When the (001) surface of Zr2Pd2Au (Cmcm) (7.3 Å film) is calculated with PBEsol, the WF is 4.07 eV.
When the (001) surface of Ti3Pd4 (I4/mmm) (10.2 Å film) is calculated with rev-vdW-DF2, the density of states within about 0.2 eV of the Fermi energy is 1.204 states/eV per atom.
When an IrSiTe(001) slab (P2_1/c, no. 14) (14.5 Å slab) is calculated with r2SCAN, the specific surface energy is 1.17 J m⁻².
When chlorine on the selenium site (site 3 of 3) in ordered TaSe1.5Te0.5 (P-6m2, no. 187) (substitution level 1/18) is calculated with r²SCAN+D3(BJ), the density of states within about 0.4 eV of the Fermi energy is 0.685 states/eV per atom.